Simulation summary

Formula; Case; Functional; Remark; Mean Ti polar displacement along the a axis [Å]; Average Ti polar off-centering along b [Å]; Average polar shift of Ti in the c direction [Å]
rutile-structured TiO2 with Ti-site co-substitution of 2 Y and 1 Mo per 16-f.u. supercell; lowest-energy configuration found, relaxed to zero stress, space group P1, parent rutile axes with a ≤ b; LDA; "not checked against measurements; the rutile cell is partly reconstructed; the rutile cell can't hold a distortion that may lower it; undoped rutile TiO2 comes out much too soft; includes local shifts around the defects"; 0.022; 0.004; 0.041